First-principles data

When SnO (Pca21) (at 2 GPa) is calculated with r2SCAN+rVV10, the maximum first-shell bond length around tin is 2.114 Å and the volume change is -7.428 %.
When Al5CoHf (P4/mmm) is calculated with r2SCAN meta-GGA, the mass density is 5.606 g/cc, the mean NN distance is 2.544 Å, the lattice parameter along the a axis is 4.080 Å, the cell parameter along the c axis is 6.626 Å and the average distance from the Co site to its 8 nearest neighbors is 2.413 Å.